{"compound": "GaAl2N3", "space_group": "Cc", "method": "r²SCAN", "remark": "signs depend on the cell's orientation", "33 component of the linear electro-optic tensor r [pm/V]": -0.44, "11 component of the linear electro-optic tensor r [pm/V]": 0.34, "62 component of the linear electro-optic tensor r [pm/V]": -0.33, "21 component of the linear electro-optic tensor r [pm/V]": -0.32, "13 component of the linear electro-optic tensor r [pm/V]": 0.24, "23 component of the linear electro-optic tensor r [pm/V]": 0.24}
{"compound": "Mg3SeS2", "space_group": "Immm", "system": "interstitial Se", "method": "r2SCAN with HSE06 band edges", "zero-phonon line for electron capture in charge state +1 [eV]": 2.53, "reorganization energy for electron capture by the q = +1 defect [eV]": 0.47, "avg. phonon energy (e⁻ capture at q = +1) [meV]": 39, "emission peak energy for radiative electron capture in charge state +1 [eV]": 2.06, "photoluminescence linewidth at 300 K for recombination of a conduction-band electron with the defect in charge state +1 [eV]": 0.40}
{"compound": "Ta3S2", "space_group": "Aem2", "method": "r2SCAN with spin–orbit coupling", "remark": "The undoped crystal's own electrons and holes change the coefficient by 10 μV/K or more up to 10²⁰ per cm³ at 300 K, up to 10²⁰ at 600 K and up to 10²¹ at 900 K, and the second set's often at heavier doping and lower temperature too. Those values hang on the overlap, and on giving electrons and holes the same relaxation time. r2SCAN can close a real gap", "intrinsic Seebeck coefficient at 300 K [uV/K]": 5, "intrinsic Seebeck coefficient at 600 K [uV/K]": 8}
{"compound": "Pt2AuGe4", "space_group": "C2/m", "method": "r²SCAN", "platinum electric field gradient (Vzz) [×10²¹ V/m²]": 3.57, "η of the EFG at Pt": 0.17, "gold electric field gradient (Vzz) [×10²¹ V/m²]": -23.0, "η of the EFG at Au": 0.80, "Au quadrupolar coupling constant CQ (absolute value) [MHz]": 304, "highest zero-field quadrupole resonance frequency of the Au nuclei [MHz]": 167}